First-principles data

a collision-limit estimate on r²SCAN-D4//PBE0-D3(BJ) predicts that the gas-phase reaction Pt(dmap)2 → Pt(dmap) + dmap (dmap: 1-dimethylamino-2-propoxo) (remark: not checked against measurements) has an upper bound on log10(k∞/s⁻¹) at 200 °C of -30.6, an upper bound on log10(k∞/s⁻¹) at 300 °C of -21.3 and an upper bound on log10(k∞/s⁻¹) at 400 °C of -14.7.
LDA gives rutile TiO₂ with 1 Ti replaced by Zn and 1 oxygen vacancy in a supercell of 16 formula units (lowest in energy of the arrangements tried, relaxed to σij = 0, Cm space group, indexed on the ideal rutile cell with a ≤ b) (remark: the same calculation in PBEsol on the r2SCAN+rVV10 structure missed its lab check) an electronic dielectric constant along a of 6.85, an ε^∞_bb of 6.85 and an ε∞ (E ∥ c) of 8.10.
ωB97M-V//PBE0-D3(BJ) gives the gas-phase reaction V(OSiMe3)4 → V(OSiMe3)3 + OSiMe3 (remark: not checked against measurements) a bond dissociation enthalpy at 298 K of 394.7 kJ/mol, a reaction free energy at 298 K and 1 bar of 328 kJ/mol, a reaction free energy at 500 K and 1 bar of 280 kJ/mol and a reaction free energy at 700 K and 1 bar of 233 kJ/mol.
HSE06 predicts that As on N's site in β-Si3N4 (P63/m) (charge -1, spin 1/2, on the N site with 3 Si at a mean 1.74 Å, about C1 symmetry, nucleus: Si with 4 N at 1.70 to 1.73 Å, 4.75 Å from the atom with the most spin) (remark: this charge is never the stable one) has a N↑ − N↓ in the atom's Voronoi cell of 0.018 electrons, a s contribution to the site's PAW-sphere spin magnetisation of 0.007 electrons, a site-projected net spin of p character (PAW sphere) of 0.009 electrons and an integrated d spin density inside the atomic PAW sphere of 0.001 electrons.
ωB97M-V//ωB97X-D3(BJ) gives the gas-phase DEA channel SnH(NH₂) + e⁻ → SnH + NH₂⁻ (remark: not checked against measurements) a reaction threshold energy from thermochemistry at 0 K of 2.50 eV.
rev-vdW-DF2 gives the reaction Ni(dmap)2(g) + 2 SiH4(g) → NiSi2(s) + CH3N(CH3)CH2C(CH3)O(g) + CH3CHCH2(g) + CH3NCH2(g) + 4 H2(g) + H2O(g) (dmap: 1-dimethylamino-2-propoxide) (remark: this method missed its lab check, putting depositions too far uphill) a ΔE_elec of reaction of 0.11 eV, a Gibbs reaction energy at 200 °C, all gases at 1 bar each of -4.09 eV, a Gibbs reaction energy at 300 °C, all gases at 1 bar each of -4.87 eV and a Gibbs reaction energy at 400 °C, all gases at 1 bar each of -5.67 eV.
HSE06-D3(BJ)//r²SCAN+rVV10 with a CCSD(T) cluster correction predicts that the etch step (*NH)(*O)2SiF + HF(g) + NH3(g) → (*NH)(*O)SiF2 + *OH + NH3(g) (HF breaking the Si-O back bond, with NH3 as the proton's relay; NH in place of one of the site's O neighbours) on SiO₂(101) surface in the α-cristobalite phase with a silanol number of 4.9 OH/nm² (single silanols) (simulation box with 1.63 nm² in-plane area) (remark: not checked against measurements) has a reaction energy from separated reactants to separated products of 0.27 eV and a ΔE (separated reactants → adsorbed products) of -0.23 eV.
PBE0-D3(BJ)//ωB97X-D3(BJ) gives the gas-phase dissociative electron attachment e⁻ + AuCl2 → AuCl + Cl⁻ (remark: not checked against measurements) a reaction threshold energy from thermochemistry at 0 K of -0.87 eV.
r2SCAN predicts that a Ge–C defect pair (Ge_Al–C_Al) in alpha-aluminum(III) oxide (charge +2, C3 symmetry, atom: the defect's C, with 3 O as neighbours) has an on-site force constant along the stiffest axis (all other atoms fixed) of 67.0 eV/Å², a self-force constant along the middle principal axis with the rest of the lattice frozen of 66.6 eV/Å² and an on-site force constant along the softest direction (all other atoms fixed) of 23.6 eV/Å².
B3LYP-D4/C-PCM predicts that the second transition state in the aqueous cleavage of the Si-O bond of Si(CH2NH2)(OH)2-OSiH3 (a cluster model of a low-k film or a silane's monolayer) by HF with H3O⁺ (3 further explicit waters, etchant at 1 mol/L, its parts already together, associative path; at this point: H transfer) has a Si(central)–O(leaving) bond length of 1.866 angstrom and an imaginary frequency magnitude of 548 cm⁻¹.
ωB97M-V//ωB97X-D3(BJ) predicts that gaseous SiMe(OMe) (name: methoxo(methyl)silicon) (remark: not checked against measurements; more diffuse functions might bind the anion more; the ion is at best metastable) has an adiabatic electron affinity (AEA) of -0.01 eV and an anion vertical detachment energy of 0.14 eV.
r²SCAN molecular dynamics predicts that the recoil ejection of SiF from the surface of Si(100)-(2×1) with F-saturated dimers (1 F on each dimer Si) (kick 25° from the outward normal at a random open azimuth to the group SiF as a whole, which has 3 Si-Si bonds to the surface and whose Si lies 1.51 Å below the highest atom, 1.18 nm² cell at 0 K, one trajectory after a recoil of 8.762 eV) has a potential energy change at 125.2 fs of 6.59 eV, a potential energy change at 159.79 fs of 6.63 eV and a potential energy change at 199.02 fs of 6.54 eV.
HSE06 on r²SCAN geometries gives 3C-SiC (space group F-43m) doped with 1.5×10²¹ cm⁻³ P occupying 3.12% of the Si sites (neutral dopants in a periodic supercell, undoped r2SCAN lattice parameters, without SOC) (remark: not checked against measurements) an EF − EC (undoped host with the same number of electrons in jellium) of 0.668 eV.
HSE06 on r²SCAN geometries predicts that an In atom (bonded to 6 O; 3.64 Å from the defect) at an O vacancy holding one H (charge +1; as H on metal; the missing O was bonded to 3 In and 1 Zn; nearest metals Zn at 1.9 Å, In at 2.1 Å, In at 2.2 Å, In at 2.4 Å and In at 3.6 Å) in amorphous multicomponent oxide with In, Ga and Zn cations in a mole ratio of 4:1:1 (remark: such values missed their lab check, which had only other elements; a learned potential made the glass; the sign means little, as η is near 1) has an indium-115 quadrupolar coupling C_Q of 118 MHz.
r²SCAN+rVV10 predicts that Sc,Nb-codoped polar orthorhombic ZrO₂ (Pca2₁) with 6.25% Sc and 6.25% Nb on the cation sites (stress-free cell, one SQS of composition Zr₂₈Sc₂Nb₂O₆₄, uniform +P to -P reversal, polar ↔ spacer layers) (remark: this method missed its lab check; another path to the same state is lower; real films switch at far lower fields) has an intrinsic coercive field from the maximum slope of the switching path, forward of 15.1 MV/cm and a backward-switching intrinsic Ec, from the steepest gradient of the energy–polarization path of 14.4 MV/cm.
HISS gives O vacancy in the vicinity of the a-InGaZn₄O₇/a-HfO₂ interface (4.0 Å from interface 2 in a-InGaZn₄O₇, coordinated by 1 Ga and 2 Zn) (remark: one site in one model; the glass itself may hold the carrier; includes a wider rearrangement of the stack; not converged with the cell's size; a lower structure may be missing; the same calculation in HSE06 missed its lab check) a defect level (+2/0) above EV of a-InGaZn₄O₇ of 3.30 eV.
r2SCAN predicts that the asymmetric 35.4° grain boundary (1 -4 1)/(-11 -4 5) (Σ27) in fcc Ag (remark: not checked against measurements) has a grain boundary formation energy of 0.59 J/m2.
HSE06 predicts that Li on the In site in zincblende indium monoarsenide (No. 216) (charge state -2) has a direction-independent on-site spring constant k of lithium of 3.5 eV/Å².
a collision-limit estimate on CCSD(T)//PBE0-D3(BJ) predicts that the gas-phase reaction LaCl2(NCO) → LaCl2 + NCO (remark: not checked against measurements) has an upper bound on log10(k∞/s⁻¹) at 200 °C of -38.1, an upper bound on log10(k∞/s⁻¹) at 300 °C of -28.3 and an upper bound on log10(k∞/s⁻¹) at 400 °C of -21.4.
HSE06 on r²SCAN+rVV10 geometries gives Dy-doped polar orthorhombic HfO₂ (Pca2₁) with Dy on 12.5% of cation sites and charge-compensating vacancies on 3.12% of O sites (unstressed, one Hf₂₈Dy₄O₆₂ SQS, uniform polarization inversion, SA-type oxygen displacement across the cation planes, Pbcm structure on the path) (remark: not checked against measurements) a polarisation switching barrier of 203.4 meV per formula unit.
HSE06 on r²SCAN geometries gives an O atom (bonded to 4 In at 2.15 to 2.23 Å) in amorphous multicomponent oxide with In, Ga and Zn cations in a mole ratio of 5:1:6 (quenched, defect-free, sample ID 2) (remark: such values missed their lab check; a learned potential made the glass; the sign means little, as η is near 1) a nuclear quadrupole coupling constant C_Q of ¹⁷O of -1.50 MHz.
PBEsol on r²SCAN geometries predicts that Al on W's site at the stacking fault on (110) in WSi2 (I4/mmm) (with a shift of 1/4[1-11]) (remark: not checked against measurements) has a segregation energy at the site closest to the fault plane (negative = bound) of -0.213 eV.
HSE06 (partly with r²SCAN force constants) + T-matrix predicts that B on the P site in zincblende indium monophosphide (charge state -2) (remark: not checked against measurements; the defect's scattering is probably a little low; a weak resonance can come from the cell's size) has a resonant frequency of phonon–defect scattering of 3.0 THz.
HSE06 gives interstitial Co in ScAl7N8 (Cm) (an ordered alloy) (remark: a lower state may be missing; a further charge may be stable; this method missed its lab check) a highest stable defect charge state of 3 e and a lowest stable charge state of -1 e.